Simulation summary

| Compound | System | Theory | Remark | Result |
|---|---|---|---|---|
| hydroxylated α-Al2O3(0001), with 15.3 bridging OH per nm² | reaction O-SiHCl2* + H2O → O-SiHCl(OH)* + HCl (co-reactant's ligand exchange; following O-H* + SiHCl3 → O-SiHCl2* + HCl; the grafted Si is bonded to one O of the surface), 1.37 nm² cell | r²SCAN+rVV10 | - | ε<sub>HOMO</sub> of the starting slab relative to the vacuum level -6.31 eV; slab ε<sub>LUMO</sub> referenced to the vacuum level (before reaction) -0.97 eV; vacuum-referenced highest occupied level of the reacted slab once any volatile product has desorbed -6.41 eV; vacuum-aligned lowest empty level of the slab after reaction and purge of any gaseous product -1.08 eV |
| H-covered Si(001)-2×1 | reaction GeH3SiH3(g) + H* → GeH3* + SiH4(g) (exchange with a surface group; the molecule's Ge atom gives one of its own H atoms to the leaving group, and takes the surface's) at a surface Si atom, 2.36 nm² cell | r²SCAN+rVV10 | its k-points omit Γ, so the gap may be too wide | ε<sub>HOMO</sub> of the starting slab relative to the vacuum level -5.38 eV; slab ε<sub>LUMO</sub> referenced to the vacuum level (before reaction) -3.40 eV; vacuum-referenced highest occupied level of the reacted slab once any volatile product has desorbed -5.39 eV; vacuum-aligned lowest empty level of the slab after reaction and purge of any gaseous product -3.41 eV |
| Ge(100)(2×1) with two Br atoms per dimer (one on each Ge) | etch step F2(g) → 2 F (near the surface, with no covalent bond to it), with none of the surface's bonds parted (the first reaction of F2 near the Ge-Ge dimer bond of (*Ge)2(*GeBr)GeBr), supercell cross-section 1.28 nm² | r²SCAN+rVV10 | its k-points omit Γ, so the gap may be too wide | position of the slab's highest filled level prior to reaction, with the vacuum level set to zero -6.04 eV; position of the slab's lowest empty level prior to reaction, with the vacuum level set to zero -4.78 eV |
| hydroxylated monoclinic HfO2(001), with 7.6 bridging OH per nm² | reaction O-H* + O-TiCl3* → (O)2TiCl2* + HCl (later ligand exchange; following O-H* + TiCl4 → O-TiCl3* + HCl; the grafted Ti is bonded to two O and one OH of the surface), 1.06 nm² cell | r²SCAN+rVV10 | - | ε<sub>HOMO</sub> of the starting slab relative to the vacuum level -7.74 eV; slab ε<sub>LUMO</sub> referenced to the vacuum level (before reaction) -4.79 eV; vacuum-referenced highest occupied level of the reacted slab once any volatile product has desorbed -6.93 eV; vacuum-aligned lowest empty level of the slab after reaction and purge of any gaseous product -4.43 eV |
| (0001) surface of β-Si<sub>3</sub>N<sub>4</sub> covered with NH<sub>2</sub> (6.0 nm⁻²) and NH (6.0 nm⁻²) | reaction N-H* + As(NMe2)3 → N-As(NMe2)2* + HNMe2 (first ligand exchange), slab area 1.50 nm² per cell | r²SCAN+rVV10 | - | ε<sub>HOMO</sub> of the starting slab relative to the vacuum level -4.24 eV; slab ε<sub>LUMO</sub> referenced to the vacuum level (before reaction) -0.54 eV; change in outward electric dipole moment per cell on forming the activated complex from the unreacted surface 0.23 e Å |
| hydroxylated wurtzite ZnO(10-10), with 3.0 terminal OH, 3.0 bridging OH and 3.0 H2O per nm² | etch step *Zn + *OH + HF(g) + H2O(g) → *Zn-F + H2O(g) + H2O(g) (HF turning OH into H2O, with H2O as the proton's relay), supercell cross-section 1.34 nm² | r²SCAN+rVV10 | - | vacuum-referenced energy of the slab's highest occupied state after reaction and desorption of any volatile product -6.14 eV; vacuum-aligned lowest unoccupied level of the product slab, free of gaseous products -4.36 eV; outward dipole difference per cell, μ<sub>final</sub> − μ<sub>initial</sub>, between the surfaces after and before the step, with any gaseous product desorbed -0.21 e Å |
| AlN(10-10), with one F on each top Al and one H on each top N | etch step *NH + HCl(g) → Cl (on 1 Al) + *NH-H (HCl splitting its H-Cl bond), 0.93 nm² cell | r²SCAN+rVV10 | - | position of the slab's highest filled level prior to reaction, with the vacuum level set to zero -8.55 eV; position of the slab's lowest empty level prior to reaction, with the vacuum level set to zero -3.28 eV; change Δp in the outward component of the cell's electric dipole moment from the starting surface to the activated complex -0.07 e Å |
| OH-terminated α-cristobalite SiO<sub>2</sub>(101) with 4.9 OH nm⁻² as single silanols | reaction O-H* + Nb(NtBu)(NEt2)3 → O-Nb(NtBu)(NEt2)2* + HNEt2 (first ligand exchange), slab area 1.63 nm² per cell | r²SCAN+rVV10 | - | ε<sub>HOMO</sub> of the starting slab relative to the vacuum level -8.31 eV; slab ε<sub>LUMO</sub> referenced to the vacuum level (before reaction) -1.60 eV; vacuum-referenced highest occupied level of the reacted slab once any volatile product has desorbed -5.22 eV; vacuum-aligned lowest empty level of the slab after reaction and purge of any gaseous product -1.37 eV |